Simulation summary

Crystal, Symmetry, System, Theory, Result
orthorhombic SrCuInS3, "Cmcm, no. 63", -, r2SCAN+rVV10, shear modulus 24 GPa; Young's modulus E 63 GPa
monoclinic Na3(OH)2Br, "P21/m, no. 11", -, PBE, shear modulus 3.3 GPa
hexagonal CsSrBi, "P63/mmc, no. 194", -, r2SCAN+rVV10, shear modulus 17.3 GPa; Young's modulus E 41.7 GPa
half-Heusler TaFeSb, F-43m, -, r2SCAN, shear modulus 99 GPa; Young's modulus E 253 GPa
λ-SmBO3, -, -, PBE, shear modulus 51 GPa; Young's modulus E 134 GPa
TaO2F, P4/mmm, -, r2SCAN+rVV10, shear modulus 97 GPa; Young's modulus E 250 GPa
YAlB4, Cmmm, -, r2SCAN, shear modulus 160.5 GPa; Young's modulus E 372 GPa
V3Ru3Ir2, Cmmm, -, r2SCAN, shear modulus 145 GPa; Young's modulus E 374 GPa
trigonal Ba3SrTa2O9, "P-3m1, no. 164", -, r2SCAN, shear modulus 60 GPa; Young's modulus E 152 GPa
monoclinic Ba(N3)2, "P21/m, no. 11", -, r2SCAN, shear modulus 12 GPa; Young's modulus E 34 GPa
orthorhombic VMoB2, "Amm2, no. 38", -, r2SCAN, shear modulus 224 GPa; Young's modulus E 542 GPa
SmRu5, P6/mmm, -, PBE, shear modulus 42.1 GPa; Young's modulus E 118 GPa
orthorhombic ScAlC, "Cmcm, no. 63", -, r2SCAN, shear modulus 99 GPa; Young's modulus E 234 GPa
hexagonal Ta2NbN3, "P-6m2, no. 187", -, r2SCAN, shear modulus 248.6 GPa; Young's modulus E 604 GPa
NbCrB4, P6/mmm, no spin, r2SCAN, shear modulus 201 GPa; Young's modulus E 494 GPa
PbMgTi2O6, R-3, no spin, r2SCAN, shear modulus 29 GPa; Young's modulus E 71 GPa
tetragonal Rb2TeO4, "I4/mmm, no. 139", -, r2SCAN, shear modulus 38 GPa; Young's modulus E 94 GPa
rhombohedral TiMoC2, "R-3m, no. 166", -, PBE, shear modulus 207 GPa; Young's modulus E 504 GPa
rhombohedral TiMoN2, "R-3m, no. 166", -, PBE, shear modulus 143.6 GPa; Young's modulus E 373 GPa
Heusler Ni2ZrIn, "Fm-3m, no. 225", -, PBE, shear modulus 53 GPa; Young's modulus E 141 GPa
tetragonal KCr2P2, "I4/mmm, no. 139", -, r2SCAN+rVV10, shear modulus 28 GPa; Young's modulus E 70 GPa
rock-salt BaSe, Fm-3m, -, r2SCAN+rVV10, shear modulus 24 GPa; Young's modulus E 59 GPa
EuLuAl2O6, Pmc21, -, r2SCAN, shear modulus 125 GPa; Young's modulus E 312 GPa
orthorhombic Fe3O2(BO3), "Pbam, no. 55", -, r2SCAN+U, shear modulus 60 GPa; Young's modulus E 161 GPa